First-principles data

glassy 29.7La2O3–26.6Nb2O5–43.8HfO2 (mol%) was studied in r²SCAN+rVV10 (remark: a learned potential made the glass; this method failed its lab check; its conductivities tend to be low), where its κAF at 300 K equals 0.735 W/m-K and its heat diffusivity at 300 K equals 0.323 mm²/s.
Within r²SCAN+rVV10, glassy 74SnO2–26SiO2 (mol%) (remark: a learned potential made the glass; this method failed its lab check; its conductivities tend to be low) is found to have a κAF at 300 K of 0.670 W/m-K and a heat diffusivity at 300 K of 0.296 mm²/s.
Within r²SCAN+rVV10, glassy 81.5SiO2–18.5Na2O (mol%) (remark: a learned potential made the glass; this method failed its lab check; its conductivities tend to be low) is found to have a κAF at 300 K of 0.815 W/m-K and a heat diffusivity at 300 K of 0.441 mm²/s.
amorphous Sn59Al25Ga16 oxide was studied in r²SCAN+rVV10 (remark: a learned potential made the glass; this method failed its lab check; its conductivities tend to be low), where its κAF at 300 K equals 0.856 W/m-K and its heat diffusivity at 300 K equals 0.339 mm²/s.